Computed values

Compound  Space group  System  Method  Conduction band minimum below the vacuum level [eV]
trirutile-type lithium hexafluorotitanate  -  (001) facet, t_film = 18.1 Å  HSE06  3.27
MgTaNbO6  P-421m  (100) surface, 9.5 Å film  PBEsol  5.12